Simulation summary

[HISS] H2O/2OH defect from one additional water molecule in a-InGaZnO4 (3 K/ps quench), at a site beside a void where it rests at charge 0 as a whole molecule, with O bonded to Zn at 2.08 Å (remark: a learned potential made the glass; not checked against measurements, and a related check on crystals missed; one site in one model): energy as two hydroxyls less that as the whole molecule = 0.27 eV
[HSE06 (relaxed in HSE06)] H2O/2OH defect from one additional water molecule in amorphous In-Ga-Zn-O (cation composition 3:1:1), at a site beside a void where it rests at charge 0 as a whole molecule, with O bonded to In at 2.33 Å, In at 2.59 Å (remark: a learned potential made the glass; not checked against measurements, and a related check on crystals missed; one site in one model): energy as two hydroxyls less that as the whole molecule = -0.01 eV